When the tetragonal Co1 La1 Sb2(101) surface (P4/nmm, tetragonal) (slab thickness = 11.9 Å) is calculated with MACE-MPA-0 (machine-learned potential), the surface formation energy is 0.60 J m⁻².
We ran PET-OMAD-S (machine-learned potential) on the orthorhombic Al3 Cu1 Pt4(100) surface (Fmmm, orthorhombic) (slab thickness = 5.9 Å) and found that its surface formation energy is 1.77 J m⁻².
When the monoclinic As1 Pd2 Te1(100) surface (P2$_{1}$/c, monoclinic) (slab thickness = 8.1 Å) is calculated with DFT-r2SCAN, the surface formation energy is 0.28 J m⁻².
When the monoclinic Fe3 Ni2 Pt4(100) surface (C2/m, monoclinic) (slab thickness = 15.7 Å) is calculated with DFT-PBEsol, the surface formation energy is 2.41 J m⁻².
We ran DFT-HSE06 on the orthorhombic Al1 Au2(001) surface (Pnma, orthorhombic) (slab thickness = 4.4 Å) (remark: doubtful: it includes the strain energy of another functional's geometry) and found that its surface formation energy is 1.13 J m⁻².
We ran DFT (LDA) on a (010) slab of orthorhombic sodium peroxide (NaO) (Immm, orthorhombic) (slab thickness = 9.7 Å) (remark: doubtful: it includes the strain energy of another functional's geometry) and found that its surface formation energy is 0.58 J m⁻².
We ran optB88-vdW on the tetragonal Al1 Pd2 Zr3(110) surface (P4/mmm, tetragonal) (slab thickness = 8.5 Å) (remark: doubtful: it includes the strain energy of another functional's geometry) and found that its surface formation energy is 1.75 J m⁻².
We ran DFT-r2SCAN on the tetragonal La1 Se1 Sn1(100) surface (I4/mmm, tetragonal) (slab thickness = 4.2 Å) and found that its surface formation energy is 0.69 J m⁻².
When the tetragonal P4 Pd2 Sr1(100) surface (I4/mmm, tetragonal) (slab thickness = 13.8 Å) is calculated with DFT-r2SCAN, the surface formation energy is 0.56 J m⁻².
We ran DFT (LDA) on the cubic Ag1 Mg1 Pt1 Zr1(110) surface (F$\bar{4}$3m, cubic) (slab thickness = 7.0 Å) (remark: doubtful: it includes the strain energy of another functional's geometry) and found that its surface formation energy is 1.63 J m⁻².
We ran MACE-MPA-0+D3(BJ) (machine-learned potential) on the LiNbO3-type magnesium titanate(11$\bar{2}$0) surface (slab thickness = 10.1 Å) and found that its surface formation energy is 1.69 J m⁻².
We ran optB88-vdW on the monoclinic Pt2 Si2 Zn1(110) surface (C2/m, monoclinic) (slab thickness = 12.4 Å) (remark: doubtful: it includes the strain energy of another functional's geometry) and found that its surface formation energy is 1.48 J m⁻².